According to PET-MAD-S 1.6 (machine-learned potential), a (010) slab of orthorhombic Zn₅Pd (#65) (slab thickness = 11.5 Å) has a surface energy of 1.19 J m⁻².

At the PBEsol level, Mg substituting for Mn in MnPt7 (I4/mmm) (1 in 4) (remark: doubtful) shows a net spin magnetic moment per cell of 5.152 μ_B.

According to rev-vdW-DF2, an isolated sheet of monoclinic PtSn₂S₆ (#12) (1-layer-thick film) has a calculated direct gap E_g,dir of 1.825 eV.

According to PBEsol, Co-site Cu in cubic CoTl₂MgF₆ (#225) (1 out of 4) (remark: doubtful: the cells may be in different spin or electronic states, so their differences needn't come from the stated change) has a DOS spin polarization near E_F of -63.69 % and a net spin magnetic moment per cell of 8.867 μ_B.

According to WC, monoclinic CrMo₄V₈ (#12) has a near-Fermi-level density of states (DOS, window half-width ≈ 0.4 eV) of 1.064 states/eV per atom.

According to PBEsol+DMFT, hexagonal CrMo₂WN₄ (#187) has a max. long-lived d moment (PM state) of 0.593 μ_B and a largest instantaneous d-shell magnetic moment of 1.990 μ_B.

According to HSE06, Ta-site Mn in C14 Co₂Ta (1 out of 12) (remark: doubtful) has a substitution energy of -0.62 eV.

At the PET-OMat-S (machine-learned potential) level, Pt-site Cu (site 1 of 3) in orthorhombic GaZn₃Pt₄Sr₂ (#21) (1 out of 12) shows a substitution energy of 1.15 eV.

At the r²SCAN level, Sc6Zn2CS (C2/m) shows an average distance from C to its 6 nearest neighbors of 2.299 Å and an average distance from S to its 6 nearest neighbors of 2.519 Å.

At the PBEsol level, the neutral I vacancy in rhombohedral BiCa₂I (#166) (28 atoms per supercell) shows a net spin magnetic moment per cell of 1 μ_B and a maximum local spin moment of 0.010 μ_B.

According to r²SCAN, a (001) slab of orthorhombic NiRu₄ (#71) (slab thickness = 6.5 Å) has an average nearest-neighbor distance ⟨d_NN⟩ of 2.477 Å, a film thickness (nucleus to nucleus) of 4.872 Å and a shortest interatomic distance of 2.436 Å.

According to PBEsol, LuCu2O4 (I41/a) has a near-Fermi-level density of states (DOS, window half-width ≈ 0.4 eV) of 0.402 states/eV per atom, a DOS spin polarization near E_F of 27.39 % and a maximum local spin moment of 0.227 μ_B.

At the RS-DDH level, tetragonal VNbTa₂O₁₀ (#115) shows a median optical transition energy of 7.947 eV.

At the evGW0@r2SCAN level, chalcopyrite copper gallium telluride shows a calculated maximum gap around the Fermi energy of 1.040 eV and a calculated energy gap between occupied and unoccupied states of 1.040 eV. Experimentally, CuGaTe2 (I-42d) has a band gap of 1.24 eV (chalcopyrite).

At the PBEsol level, hexagonal NiCo₅ (#189) shows a polycrystalline shear wave velocity of 3.567 km/s and a Θ_D (elastic) of 543.2 K.

According to r²SCAN, a neutral Cl interstitial in tetragonal Cs₂SeF₂Cl₄ (#139) (36 atoms per supercell) has a net spin magnetic moment per cell of 1 μ_B and a maximum local spin moment of 0.503 μ_B.